F incorporated on the Te sublattice in Cu2MgSiTe4 (No. 121) (in the growth that favours it most) was studied in r2SCAN+rVV10 with HSE06 band edges, where its midgap formation energy equals 2.75 eV. Within r2SCAN with HSE06 band edges, a barium vacancy defect (VBa) in orthorhombic BaSiN$_2$ (Cmce, No. 64) (in the growth regime where the defect forms most readily) (remark: further charges may be stable) is found to have a midgap formation energy of 1.19 eV. Within r2SCAN with HSE06 band edges, sulfur on the silicon site (SSi) in olivine-type Mg$_2$SiS$_4$ (in the growth regime where the defect forms most readily) is found to have a midgap formation energy of 2.20 eV. Within r2SCAN with HSE06 band edges, O vacancy in Sr2CaMoO6 (P21/c) (site 4e at 0.36 0.23 0.05, in the growth that favours it most) (remark: further charges may be stable) is found to have a midgap formation energy of -1.55 eV. Interstitial Cu in alpha-AlF3 (R-3c) (in the growth that favours it most) was studied in r2SCAN with HSE06 band edges, where its midgap formation energy equals 2.31 eV. Within r2SCAN+rVV10 with HSE06 band edges, a substitutional fluorine impurity at the selenium site (FSe) in cubic Sc$_2$GeSe$_4$ (Fd$\bar{3}$m, No. 227) (in the growth regime where the defect forms most readily) is found to have a midgap formation energy of 1.27 eV. Within r2SCAN with HSE06 band edges, tin on the sodium site (SnNa) in rhombohedral NaSn$_2$(PO$_4$)$_3$ (R$\bar{3}$c, No. 167) (in the growth regime where the defect forms most readily) (remark: further charges may be stable) is found to have a midgap formation energy of 0.29 eV. Al on Si's site in SiSeS (Cmmm) (in the growth that favours it most) was studied in r2SCAN+rVV10 with HSE06 band edges (remark: further charges may be stable), where its midgap formation energy equals 0.30 eV.